Computed values

DFT-PBEsol gives Zr on Al's site in wurtzite AlN (space group P63mc) (charge -1, 2 unpaired electrons) (remark: from a small supercell, whose images affect the defect strongly) an interatomic separation r(Zr-N) for the 3 N atoms closest to Zr of 2.10 Å, a radial force constant kr between Zr and each of its 3 nearest N neighbours of 12.7 eV/Å², a Zr–N distance (4th nearest N atom) of 2.32 Å and a k_stretch(Zr–N) for the 4th nearest N of 5.4 eV/Å².